DFT results

[optB86b-vdW on r2SCAN geometries] Ta [P4₂/mnm], solute Cu atoms (remark: the same calculation in r2SCAN missed its lab check): activation energy for interstitial diffusion at equilibrium, referenced to the most stable site = 3.09 eV
[optB86b-vdW on r2SCAN geometries] ZrB2 [P6/mmm], dissolved Cu, rich limits set by the pure elements or spontaneous vacancies, ignoring other compounds (remark: not checked against measurements; may not be converged with the cell's size; this route is in doubt): Q_int (equilibrium, Zr-rich, from the most stable site) = 8.08 eV, Q_int (equilibrium, B-rich, from the most stable site) = 7.23 eV
[RPBE on r2SCAN geometries] TiC [Fm-3m], dissolved Au, rich limits set by the pure elements or spontaneous vacancies, ignoring other compounds (remark: not checked against measurements): Q_int (equilibrium, Ti-rich, from the most stable site) = 7.25 eV, Q_int (equilibrium, C-rich, from the most stable site) = 6.75 eV
[optB86b-vdW on r2SCAN geometries] N1 W1 [Pm3̄m], solute Li atoms, chemical potentials bounded by the elemental phases or spontaneous vacancy formation, competing compounds not considered (remark: not checked against measurements): Q_int (equilibrium, W-rich, from the most stable site) = 7.05 eV, Q_int (equilibrium, N-rich, from the most stable site) = 7.05 eV